Calculated properties

We ran r2SCAN+rVV10 on Mo(CO)6 adsorbed on Co (0001), bare (0.84 nm² cell) (remark: a lower, reacted state exists) and found that its change in the cell's dipole moment on adsorption (positive if its positive end points outward) is -0.05 e Å, its change in work function on adsorption is 0.11 eV and its zero-point correction to the adsorption energy is -0.08 eV.
When the reaction Ru(EtCp)* + H2 → RuH* + EtCpH on amorphous HfO2 carrying chemisorbed O-Ru(EtCp)* (from Ru(EtCp)(dmpd) + O-H*, Hdmpd eliminated), 6.7 OH per nm² (1.19 nm² cell) is calculated with r2SCAN+rVV10 (remark: not checked against measurements; one patch of a glass that a learned potential made; the reference surface relaxed to a lower form), the reaction energy (from the separated reactants to the separated products) is 3.01 eV and the reaction energy (from the separated reactants to the separated products, with the surface annealed) is 2.57 eV.
We ran transition-state theory on rev-vdW-DF2//r2SCAN+rVV10 on MoCl5 adsorbed on a full inhibitor layer of methanesulfonic acid (bound by MeSO3H → CH3SO3* + ½ H2; 5.6 per nm²) on bare TiN(100) slab (1.78 nm² cell) (remark: not checked against measurements; the adsorbed precursor is ionized, so this holds only at about one per cell; with estimated vibrations) and found that its Arrhenius activation energy of molecular desorption (400 °C) is 0.67 eV, its log10 of the rate constant of molecular desorption in s⁻¹ (250 °C) is 10.4, its log10 of the rate constant of molecular desorption in s⁻¹ (400 °C) is 11.9 and its log10 of the rate constant of molecular desorption in s⁻¹ (550 °C) is 12.8.
When the reaction Mo(PhEt)2 → Mo(PhEt)* + PhEt (Mo(PhEt)2 = bis(ethylbenzene)molybdenum) on α-cristobalite SiO2(101) slab terminated with chlorine at 4.9 atoms/nm² (1.63 nm² cell) is calculated with ωB97M-V//r2SCAN+rVV10 (remark: not checked against measurements), the reaction energy (from the separated reactants to the separated products) is 2.19 eV.
When tris(dimethylamino)silane adsorbed on a full inhibitor layer of aniline (bound by aniline → C6H6N* + ½ H2; 5.4 per nm²), less one molecule per cell, on Cu (111), bare (1.48 nm² cell) is calculated with transition-state theory on optB88-vdW//r2SCAN+rVV10 (remark: not checked against measurements; with estimated vibrations), the log10 of the rate constant of molecular desorption in s⁻¹ (150 °C) is 10.9 and the log10 of the rate constant of molecular desorption in s⁻¹ (250 °C) is 12.3.
When the reaction C6H5S* + H2O → PhSH + OH* at a full inhibitor layer of benzenethiol (bound by PhSH → C6H5S* + ½ H2; 1.9 per nm²) on Ru (0001), bare (1.57 nm² cell) is calculated with optB88-vdW//r2SCAN+rVV10 (remark: r2SCAN+rVV10 missed its lab check on layers' densities and losses), the activation barrier (from the adsorbed state) is 0.95 eV, the transition-state energy (relative to the separated reactants) is 0.59 eV, the reaction energy (from the separated reactants to the adsorbed products) is 0.58 eV, the reaction energy (from the separated reactants to the separated products) is 3.15 eV, the reaction energy (from the separated reactants to the separated products, with the surface annealed) is 3.06 eV and the desorption energy of the gaseous product is 2.57 eV.
We ran transition-state theory on optB88-vdW//r2SCAN+rVV10 on the reaction MoF6 → MoF5* + F* at a full inhibitor layer of ethanol (bound by EtOH → C2H5O* + ½ H2; 6.7 per nm²), less one molecule per cell, on bare W(110) (1.48 nm² cell, gas at 10 Pa) (remark: not checked against measurements; each molecule is taken to wait as the bound ion; from a constrained structure, not a true saddle; the adsorbed precursor is ionized, so this holds only at about one per cell; the inhibitors move aside, over an unknown barrier; the reference layer relaxed to a lower form; the top may be a constrained point on the way into the layer; with estimated vibrations) and found that its log10 of the rate constant of the reaction from the adsorbed state in s⁻¹ (400 °C) is 3.5.
We ran ωB97M-V//r2SCAN+rVV10 on the reaction MoH2(C5H5)* + H2 → MoH3* + CpH on amorphous Si3N4 with 4.3 NH2 and 4.3 NH per nm², carrying the product of N-H* + MoCp2H2 → N-MoH2(C5H5)* + CpH (1.16 nm² cell) (remark: not checked against measurements; its edge-sharing tetrahedra may be unusually reactive; one patch of a glass that a learned potential made; the slab has a lower form) and found that its reaction energy (from the separated reactants to the adsorbed products) is 0.65 eV, its reaction energy (from the separated reactants to the separated products) is 2.75 eV, its reaction energy (from the separated reactants to the separated products, with the surface annealed) is 2.20 eV and its desorption energy of the gaseous product is 2.10 eV.